When antimony on the nitrogen site in β-Si3N4 (charge +1, spin 1/2, on the N site with 3 Si at a mean 1.74 Å, about Cs symmetry, nucleus: Si with 4 N at 1.72 to 1.74 Å, 4.17 Å from the atom with the most spin, mean of 2 alike) is calculated with PBEsol on HSE06 geometries (remark: this charge is never the stable one; the isotropic part lacks core polarization), the A_iso(²⁹Si) is -11.8 MHz and the ²⁹Si anisotropic hyperfine parameter b (with A∥ = a + 2b) is -1.05 MHz.

When zinc on the silicon site in sinoite (Si2N2O) (charge 0, spin 1, about C1 symmetry, nucleus: Si with 1 O at 1.61 Å and 3 N at 1.71 to 1.73 Å, 1.73 Å from the atom with the most spin) is calculated with PBEsol on HSE06 geometries (remark: the isotropic part lacks core polarization), the A_iso(²⁹Si) is 13.4 MHz and the ²⁹Si anisotropic hyperfine parameter b (with A∥ = a + 2b) is 0.20 MHz.

We ran r2SCAN on HSE06 geometries on oxygen at an interstitial site adjacent to aluminum on a lattice site in Si (charge 0, spin 1/2, about Cs symmetry, nucleus: Si with 3 Si at 2.31 to 2.34 Å and 1 Al at 2.55 Å, with the most spin) (remark: this charge is never the stable one; probably depends on the cell's size; sensitive to the k-mesh; the isotropic part lacks core polarization) and found that its A_iso(²⁹Si) is -46.7 MHz and its ²⁹Si anisotropic hyperfine parameter b (with A∥ = a + 2b) is -27.7 MHz.

When a vacant silicon site in zinc blende Si0.5Ge0.5 (#216) (an ordered alloy, charge -2, spin 1, about C3v symmetry, nucleus: Si with 4 Ge at 2.40 to 2.44 Å, 4.45 Å from the atom with the most spin, mean of 3 alike) is calculated with DD-PBE0 on HSE06 geometries (remark: the ground state is unsure; rough, as it's sensitive to the k-mesh; the isotropic part lacks core polarization), the A_iso(²⁹Si) is -4.68 MHz and the ²⁹Si anisotropic hyperfine parameter b (with A∥ = a + 2b) is -1.09 MHz.

When a vacant oxygen site adjacent to a vacant oxygen site in α-quartz SiO2 (#154) (charge +1, spin 1/2, about C1 symmetry, nucleus: Si with 3 O at 1.62 to 1.64 Å and 1 Si at 2.41 Å, 2.41 Å from the atom with the most spin) is calculated with r2SCAN on HSE06 geometries (remark: this charge is never the stable one; the isotropic part lacks core polarization), the A_iso(²⁹Si) is -283 MHz and the ²⁹Si anisotropic hyperfine parameter b (with A∥ = a + 2b) is -13.5 MHz.

We ran DD-PBE0 on HSE06 geometries on B on Si's site next to a vacancy of C in 4H-SiC (P63mc) (4H polytype, charge 0, spin 1/2, on the hexagonal site of C and the quasi-cubic site of Si, about Cs symmetry, nucleus: Si with 3 C at 1.88 to 1.93 Å, 3.11 Å from the atom with the most spin, mean of 2 alike) (remark: the isotropic part lacks core polarization) and found that its A_iso(²⁹Si) is -53.2 MHz and its ²⁹Si anisotropic hyperfine parameter b (with A∥ = a + 2b) is -8.88 MHz.